Simulation summary

compound & symmetry & system & functional & volume [Å³ per atom] \\
\hline
C1 Ge5 Si8 & #160 & -3% biaxial strain in the (0001) plane & GFN1-xTB (tight binding) & 20.3 \\